1. C<sub>6</sub>H<sub>8</sub>O<sub>4</sub> [P1], at 4 GPa: DFT-LDA (remark: doubtful: the cell's symmetry or starting geometry may have kept it from a lower structure) calculated smallest direct gap 3.177 eV